First-principles data

Crystal & System & Theory & Remark & Result \\
\hline
a-SiO$_2$ with a surface OH coverage of 4.1 per nm² & reaction O-H* + HfCl4 → O-HfCl3* + HCl at a full inhibitor layer of pivalic acid (bound by tBuCOOH + OH* → C5H9O2* + H2O; 2.8 per nm²), less one molecule per cell,, 1.45 nm² supercell & r²SCAN+rVV10 & one patch of a glass that a learned potential made; the slab has a lower form & partial charge of the reacting O atom at the transition state from Bader analysis -1.50 e; partial charge of the reacting H atom at the transition state from Bader analysis 0.48 e; partial charge of the reacting Hf atom at the transition state from Bader analysis 2.57 e; partial charge of the reacting Cl atom at the transition state from Bader analysis -0.50 e \\
a-Al$_2$O$_3$ with a surface OH coverage of 7.2 per nm² & reaction Mo(CO)6 → Mo(CO)5* + CO at a full inhibitor layer of butylamine (bound by BuNH2 + OH* → C4H10N* + H2O; 3.6 per nm²), 1.11 nm² supercell & r²SCAN+rVV10 & an unconfirmed saddle; one patch of a glass that a learned potential made; the slab has a lower form & partial charge of the reacting O atom at the transition state from Bader analysis -1.41 e; partial charge of the reacting Mo atom at the transition state from Bader analysis 1.47 e; partial charge of the reacting C atom at the transition state from Bader analysis 1.13 e \\
a-HfO$_2$ with 6.7 F/nm² & reaction aniline → NHPh* + H* (by N-H scission), 1.19 nm² supercell & r²SCAN+rVV10 & one patch of a glass that a learned potential made; the slab has a lower form & partial charge of the reacting O atom at the transition state from Bader analysis -1.33 e; partial charge of the reacting Hf atom at the transition state from Bader analysis 2.72 e; partial charge of the reacting N atom at the transition state from Bader analysis -1.28 e; partial charge of the reacting H atom at the transition state from Bader analysis 0.55 e \\